Task: estimate the HSE06 result for the Ga₄Co₅Mn(110) surface (P4/mmm) (4.0 Å thick film).
Answer: net moment 1.25 μB per atom

Task: estimate the HSE06 result for the neutral Ga vacancy (VGa) in GaAu₂BaSi (P4/nmm) (30-atom supercell, elemental reference states) (remark: doubtful: it includes the strain energy of another functional's geometry).
Answer: defect formation energy 1.07 eV

Task: estimate the HISS result for a Se atom occupying a Te lattice site (SeTe) (site 1 of 2) in ordered SnS₁.₅Te₀.₅ (P1) (1-in-4 replacement).
Answer: density of states within about 0.4 eV of the Fermi level 0.050 states/eV per atom

Task: estimate the r2SCAN result for a Zr atom occupying a Hf lattice site (ZrHf) in CrHf₂B₆ (P3̄1m) (1-in-6 replacement).
Answer: substitution energy 0.09 eV

Q: What does PBEsol give for the (010) surface of RbKAu2 (Amm2) (4.7 Å film) (remark: doubtful: the gap is so narrow that the bands may be crossed or inverted)?
A: The calculated band gap is 0.08 eV.

Q: What does PBEsol+DMFT give for Cu2Cr3AsS8 (R-3m)?
A: The largest lasting moment of a d shell in the paramagnet is 2.995 μB and the largest instantaneous moment of a d shell is 3.249 μB.

Q: What does r2SCAN+D3(BJ) give for a Si atom occupying a C lattice site (SiC) (next to 3 Ta and 3 Zr) in WTa₂Zr₂C₅ (C2/m) (1-in-15 replacement)?
A: The substitution energy is 3.49 eV.

Task: estimate the r2SCAN result for the (100) surface of Ni3Ge (I4/mmm) (9.0 Å film).
Answer: density of states within about 0.2 eV of the Fermi level 0.920 states/eV per atom